single Pd adatom on θ-TaN(0001), with a full layer of NH in the places of the next N / rev-vdW-DF2 (remark: the same calculation in r2SCAN+rVV10 missed its lab check on barriers; an idealized termination) / activation energy for adatom hopping along the easiest direction: 0.093 eV